{"formula": "hydroxylated α-Al2O3(1-102), with 4.1 terminal OH and 4.1 bridging OH per nm², after adsorbing 3.3 HCl per nm²", "case": "removal of one surface atom as AlCl3(g), 1.22 nm² cell", "xc": "HSE06//r²SCAN+rVV10", "remark": "not checked against measurements; an upper bound; the starting surface has a lower form", "removal energy at the easiest site found, with any ligands taken from the surface [eV]": 5.04}
{"formula": "O-vacancy–H complex near the SiO₂/Si₀.₇₅Ge₀.₂₅(001) interface (Si₀.₇₅Ge₀.₂₅ strained to Si)", "case": "0.4 Å into the amorphous SiO2 from interface 1", "xc": "TASK", "remark": "one site in one model; its depth differs with its charge; the same calculation in HSE06 missed its lab check", "thermodynamic charge transition level ε(+1/0) referenced to the Si₀.₇₅Ge₀.₂₅ valence band maximum [eV]": 0.11}
{"formula": "gas-phase ligand-exchange reaction ReF₆ + TiCl₄ → ReClF₅ + TiCl₃F", "xc": "ωB97X-D3(BJ)", "newly formed Re–Cl bond distance in product 1 [Å]": 2.24, "first-product Mayer bond order for the newly created Re–Cl bond": 1.22, "Re Hirshfeld charge (first product) [e]": 0.84, "new Ti–F bond length in the second product [Å]": 1.73, "Mayer bond order of the second product's new titanium–fluorine bond": 1.03, "Hirshfeld atomic charge of Ti in the second reaction product [e]": 0.52}
{"formula": "β-Si3N4(0001) with 6.0 NH2 and 6.0 NH per nm²", "case": "C atom (in C6H18N3Zr; bonded to 2 H, N and C; one of 2 alike) of the adsorbed product of the step N-Zr(NEtMe)3* + NH3 → N-Zr(NH2)(NEtMe)2* + HNEtMe (earlier: Zr(NEtMe)4 binds at N-H and loses NEtMe as HNEtMe), coverage 0.67 per nm²", "xc": "PBEsol ΔSCF on r²SCAN+rVV10 geometries", "remark": "its lab check passed, but had no case like this; the product may have lower forms", "E_B(C 1s) (adsorbate-free surface E_vac = 0, calibrated to one experimental line) [eV]": 289.27}
{"formula": "As₂Se₃ (amorphous)", "case": "one NH3 molecule, at one cell's bottleneck, centred 2.41 Å from the nearest atom of the undisturbed glass, closest contact H to Se 2.35 Å, at the transition state", "xc": "r²SCAN+rVV10", "remark": "a learned potential made the glass; a lower path may be missing", "7th highest guest harmonic frequency in the frozen-host approximation [cm⁻¹]": 490, "8th highest guest harmonic frequency in the frozen-host approximation [cm⁻¹]": 420, "9th highest guest harmonic frequency in the frozen-host approximation [cm⁻¹]": 280, "10th highest guest harmonic frequency in the frozen-host approximation [cm⁻¹]": 250, "11th highest guest harmonic frequency in the frozen-host approximation [cm⁻¹]": 210}
{"formula": "an O vacancy near the interface of amorphous La2O3 on amorphous SiO2", "case": "0.5 Å into the amorphous La2O3 from interface 1, at a site bonded to 2 La + 1 Si, Fermi level at the VBM of amorphous La2O3, against O2 molecules", "xc": "DFT (r2SCAN)", "remark": "one site in one model; not checked against measurements", "formation energy of the defect with charge q = 0 [eV]": 5.68}
{"formula": "SiCl₄ adsorbate on a NiSi(111) slab with Ni/Si termination and 1.9 preadsorbed C5H5 per nm²", "case": "1.54 nm² cell", "xc": "rev-vdW-DF2", "Bader charge on the adsorbate (net) [e]": -0.05, "work function change upon adsorption, ΔΦ [eV]": 0.17, "highest adsorbate normal-mode frequency (harmonic approximation) [cm⁻¹]": 587}
{"formula": "N1 Ta1", "sg": "P-62m, #189", "case": "vanadium impurity atoms dissolved, rich limits set by the pure elements or spontaneous vacancies, ignoring other compounds", "xc": "DFT (r2SCAN)", "remark": "this method missed its lab check; may not be converged with the cell's size; this route is in doubt", "activation energy for Ta-vacancy-mediated diffusion at equilibrium under Ta-rich conditions, referenced to the most stable site [eV]": 6.72, "activation energy for Ta-vacancy-mediated diffusion at equilibrium under N-rich conditions, referenced to the most stable site [eV]": 4.02}
{"formula": "homogeneous gas reaction in which Pt(CH₃)₂(CO)₂ oxidatively adds N₂H₄ to afford Pt(CH₃)₂(NH₂)₂(CO)₂", "xc": "ωB97X-D3(BJ)", "molar reaction entropy Δ_rS at T = 298 K and p = 1 bar [J/(mol K)]": -167.1, "vibrational zero-point term in Δ_rH [kJ/mol]": 0.6}
{"formula": "As1 Ga1", "case": "Ga antisite on the As site, net spin 0 μB at charge 0 and 1 μB at charge -1", "xc": "DD-r²SCAN", "remark": "the spin is unsure", "mass-weighted displacement ΔQ between charge states 0 and -1 [amu^½ Å]": 2.71, "largest shift in atomic position between the relaxed 0 and -1 charge states [Å]": 0.24}
{"formula": "MgSiO₃ (amorphous)", "case": "one Ne atom, at one cell's bottleneck, in a ring of 4 Mg, 1 Si and 5 O atoms, centred 2.02 Å from the nearest atom of the undisturbed glass, closest contact Ne to Mg 2.27 Å, at the transition state", "xc": "r²SCAN+rVV10", "remark": "a learned potential made the glass; bonds of the glass change; counted from a lower form of the glass", "Bader charge on Ne [e]": -0.07, "greatest distance moved by any atom of the glass [Å]": 0.99, "deformation energy of the glass [eV]": 0.49}
{"formula": "single-layer SnS-type SiGeTe₂ with upper Si/Te and lower Ge/Te atoms", "case": "uniform polarization reversal at fixed lattice", "xc": "HSE06 on r²SCAN+rVV10 geometries", "remark": "not checked against measurements; not at this method's own saddle", "energy barrier for polarization reversal [meV per 4-atom cell]": 113.48}
{"formula": "the reactant complex of the gas-phase protolysis HfCl4 + (CH3)3CNH2 → Hf((CH3)3CNH)Cl3 + HCl", "case": "singlet", "xc": "r²SCAN-D4//ωB97X-D3(BJ)", "remark": "not checked against measurements", "ΔH_298 with respect to the isolated reactants [kJ/mol]": -93.9}
{"formula": "c-BN", "case": "C substitutional on B paired with a C substitutional on B, charge -1, spin 1/2, about C1 symmetry, nucleus: N with 3 B at 1.47 to 1.49 Å, 1.95 Å from the atom with the most spin", "xc": "hybrid DFT (HSE06)", "remark": "this charge is never the stable one", "site-projected net spin of p character (PAW sphere) [electrons]": 0.188}
{"formula": "the aqueous oxidation of the Si-Si bond of SiH2F-SiH3 (a cluster model of silicon) by peracetic acid with HF", "case": "3 further explicit waters, etchant at 1 mol/L, its parts already together, multistep oxidation", "xc": "r²SCAN-D4/SMD//B3LYP-D4", "remark": "this method missed its lab check; in ωB97M-V/SMD it lies below a neighboring minimum, so is no barrier from that side", "ΔG at 25 °C from the separated reactants to the first transition state (Si–O bond formation with hydrogen transfer) [kJ/mol]": 22.2}
{"formula": "PbTiO₃ (perovskite, 8 f.u. cell, 1 Zr in place of Ti)", "case": "stress-free, space group P4mm, pseudocubic axes a ≤ b ≤ c", "xc": "DFT-PBEsol", "remark": "not checked against measurements; functionals give different forms of the perovskite cell; the cell is polar, so this may be a frozen ferroelectric's response; includes local shifts around the defects", "ionic polarisation using formal charges [μC/cm²]": 60.8}
{"formula": "sulfur interstitial in the subsurface region of TaSi₂(10-12) (Si-terminated)", "case": "1.0 S atoms/nm², most stable site 2.15 to 4.3 Å deep", "xc": "rev-vdW-DF2", "remark": "a host atom moved far off its site; metastable, as a structure with a displaced host atom lies over 1 eV lower", "vertical position of S above the clean surface's outermost atoms [Å]": -3.81, "nearest S–Si separation [Å]": 2.17, "nearest S–Ta separation [Å]": 2.25, "Bader charge on S [e]": -1.33}
{"formula": "gaseous GaMe2(iPr-amd)", "case": "name: (N,N'-diisopropylacetamidinato)dimethylgallium", "xc": "ωB97X-D3(BJ)", "q_Hirshfeld(Ga) [e]": 0.45, "q_Hirshfeld per Me ligand [e]": -0.19, "Hirshfeld charge summed over the N,N'-diisopropylacetamidinato ligand [e]": -0.07}
{"formula": "NH-decorated O vacancy near the interface of amorphous SiO₂ on a MoS₂ monolayer", "case": "1.8 Å into the amorphous SiO2 from interface 1", "xc": "HSE06+D3(BJ)", "remark": "one site in one model; not checked against measurements", "passivation reaction energy (negative if exothermic) exchanging atoms with N2 molecules and H2 molecules (Fermi level at mid-gap of monolayer MoS2) [eV]": -3.49, "passivation reaction energy (negative if exothermic) from NH3, releasing H2 (Fermi level at mid-gap of monolayer MoS2) [eV]": -2.37}
{"formula": "In2O3 (Ia-3) with P on 6.25% of the In sites (1.9×10²¹ cm⁻³)", "case": "periodic array of neutral dopants, site beside 6 O, at the undoped r2SCAN lattice, site symmetry 2, no spin-orbit coupling", "xc": "LAK on r²SCAN geometries", "remark": "the same calculation in HSE06 missed its lab check; the host is distorted throughout the cell", "Burstein–Moss shift ΔE_BM (undoped host, rigid bands, same electron concentration) [eV]": 2.298, "optical mass m_opt of the unperturbed host bands filled to the same electron concentration [m0]": 0.726, "bare plasma frequency ω_p of the pristine host under rigid-band n-type doping to the same carrier density [eV]": 2.69}
{"formula": "aqueous cleavage of the Si-O bond of Si(C₆H₅)(OH)₂-OSiH₃ (a cluster model of a low-k film or a silane's monolayer) by HF with H₃O⁺", "case": "3 further explicit waters, etchant at 1 mol/L, its parts already together, associative path", "xc": "LC-ωPBE-D3(BJ)/SMD//B3LYP-D4", "remark": "this method missed its lab check", "ΔG(separated reactants → adduct IM3) at 25 °C [kJ/mol]": 40.2, "Gibbs free energy of the product complex relative to the separated reactants at 25 °C [kJ/mol]": 8.4}
{"formula": "wz-ZnO with a cation-site Mn concentration of 33.3%", "case": "stress-free, one quasi-random Zn32Mn16O48 cell, uniform polarization reversal through the layered hexagonal structure", "xc": "HSE06 on r²SCAN+rVV10 geometries", "remark": "an electronic state is unsure; a structure has almost no gap, so the k-mesh may be too coarse", "calculated energy band gap (at the transition state) [eV]": 0.87}
{"formula": "Al_Si near the interface of the SiO₂-capped polar faces of Al₀.₂₅Ga₀.₇₅N", "case": "5.7 Å into the amorphous SiO2 from interface 2, the N face, (000-1), of Al0.25Ga0.75N against SiO2, at a site bonded to 4 O", "xc": "DFT (r2SCAN)", "remark": "one site in one model; includes a wider rearrangement of the stack; involves a charge at which the stack's own anions bond to each other; not converged with the cell's size; the same calculation in HSE06 missed its lab check", "defect effective U parameter centered on charge state +1 [eV]": -0.69}
{"formula": "Si₀.₅Ge₀.₅(100)-2×1 with one H saturating the dangling bond of each dimer atom", "case": "etch step (*Si)SiH3 + *Ge-H → *Si-*Ge + SiH4(g) (SiH4 leaving, with a neighbour's H; once the site has reacted with 2 H2), at the Si that starts bonded to H at 1.48, H at 1.49, H at 1.49 and Si at 2.35 Å, whose 2.35 Å bond breaks, 1.22 nm² cell", "xc": "r²SCAN+rVV10", "remark": "this method missed its lab check on desorption; a better way to the gas may need less; may include the relief of strain in an etched pit; one random arrangement of the alloy", "desorption energy of the gas-phase product [eV]": 0.18}
{"formula": "Ia-3 In₂O₃ with 9.5×10²⁰ Mn atoms/cm³ occupying 3.12% of the In positions", "case": "periodic array of neutral dopants, site beside 6 O, at the undoped r2SCAN lattice, site symmetry 2, no spin-orbit coupling", "xc": "TASK on r²SCAN geometries", "remark": "not checked against measurements; another form is close in energy, and other methods may prefer it", "average energy of the next-to-lowest minority-spin Mn d band within the conduction band, from the valence band edge [eV]": 5.89, "bottom of the second-lowest minority-channel Mn d state in the conduction band, referenced to the valence band top [eV]": 5.64, "top of the second-lowest minority-spin Mn d level in the conduction band above the valence band edge [eV]": 6.09, "filling of the second-lowest minority-spin Mn d level in the conduction band [%]": 0.0, "Mn-projected weight of the second-lowest minority-spin Mn d level in the conduction band [%]": 54}
{"formula": "indium gallium oxide (amorphous, 2 In per 1 Ga)", "case": "O atom (bonded to 3 In at 2.11 to 2.15 Å), defect-free, quenched sample 7", "xc": "r²SCAN with semicore states", "remark": "such values missed their lab check; a learned potential made the glass", "C_Q(¹⁷O) [MHz]": 4.97}
{"formula": "YAl3N4", "sg": "Cm", "case": "Sr on Al's site, an ordered alloy, on the 2a site with 4 N neighbours at a mean 1.96 Å", "xc": "DFT (r2SCAN)", "Q_Bader(Sr), q = -1 [e]": 1.42}
{"formula": "cubic Y2O3", "sg": "Ia-3", "case": "Al on Y's site next to N on O's site, in its lowest form at each charge", "xc": "hybrid DFT (HSE06)", "remark": "the supercell may bias an open shell's anisotropy; not checked against measurements", "minimum principal component of the elastic dipole tensor for q = 0 (positive = expansive) [eV]": -11.8, "median of the three elastic dipole tensor eigenvalues for the defect with charge 0 (positive when the crystal tends to expand) [eV]": -9.2, "P_1 in the 0 charge state (elastic dipole principal values ordered P_1 ≥ P_2 ≥ P_3, positive for dilatation of the crystal) [eV]": -7.0}
{"formula": "ordered Hf₀.₅Zr₀.₅O₂", "sg": "Cmmm, #65", "case": "Sr substitutional on Zr", "xc": "hybrid DFT (HSE06)", "remark": "a further charge may be stable", "q_max (stable charge states) [e]": 1, "minimum stable charge q_min [e]": -2}
{"formula": "hydrogen interstitial in the subsurface region of Ru(10-11)", "case": "the most weakly bound atom of an adsorbed layer of 15.1 H atoms/nm² (10 per cell), with the others left on the surface, most stable site up to 2.15 Å deep", "xc": "rev-vdW-DF2", "vertical position of H above the clean surface's outermost atoms [Å]": -1.01, "nearest H–Ru separation [Å]": 1.86, "r(H···H) to the closest other H in the layer [Å]": 2.46, "Bader charge on H [e]": -0.18}
{"formula": "the gas-phase abstraction MoF6 + GeH3 → MoF5 + GeH3F", "xc": "PW6B95-D3(BJ)//ωB97X-D3(BJ)", "remark": "the same calculation in ωB97M-V missed its lab check on transition metals' reaction enthalpies", "Δ_rH(298 K) [kJ/mol]": -175.6}
{"formula": "α-cristobalite SiO₂(101) surface with 4.9 single silanol groups per nm²", "case": "gain peak (mostly the O-H stretch of weakly hydrogen-bonded OH bonded to Si) in the infrared difference spectrum (after less before, reacting groups only, field normal to the surface, 20 cm-1 line width) of the step O-SiMe3* + SiCl4 → O-SiCl3* + SiMe3Cl (earlier: SiMe3(NMe2) binds at O-H and loses NMe2 as HNMe2), 1.6 nm² cell", "xc": "r²SCAN+rVV10", "remark": "not checked against measurements; the product may have lower forms", "infrared intensity per cell of a single line as high as the gain peak [km/mol]": 80}